Calculated properties

r2SCAN meta-GGA run on Al1 Ba2 O6 Ta1 in Fm-3m (remark: doubtful) finished: directionally averaged hole effective mass (harmonic mean) = 1.228 m₀
DFT (PBE) run on ScSbSe2Te, sheet finished: directionally averaged hole effective mass (harmonic mean) = 0.399 m₀
optB88-vdW run on ordered W0.25Mo0.75Te2 in Imm2, -3.6% biaxial strain in the (001) plane finished: directionally averaged hole effective mass (harmonic mean) = 0.669 m₀
DFT (PBE) run on zinc-blende GaN, +1% biaxial strain in the (110) plane finished: directionally averaged hole effective mass (harmonic mean) = 0.351 m₀; vs experiment: unstrained GaN (phase not stated): hole mass 0.6 m_e (4 K)
DFT (PBE) run on orthorhombic tridymite (SiO2) in C2221, +1% biaxial strain in the (001) plane (remark: doubtful) finished: directionally averaged hole effective mass (harmonic mean) = 2.436 m₀
DFT-LDA run on Cd2 Mg1 S4 Zn1 in Pm finished: directionally averaged hole effective mass (harmonic mean) = 0.433 m₀
DFT (PBEsol) run on ScCdInO4 in R3m finished: directionally averaged hole effective mass (harmonic mean) = 2.131 m₀, isotropic shear modulus μ (Hill approximation) = 36.16 GPa, Young's modulus (Voigt–Reuss–Hill average) = 100.2 GPa, C11 = 210.2 GPa, C12 = 138.4 GPa
DFT (PBEsol) run on SrAl2ZrO6 in P4/mmm, at 2 GPa finished: directionally averaged hole effective mass (harmonic mean) = 0.787 m₀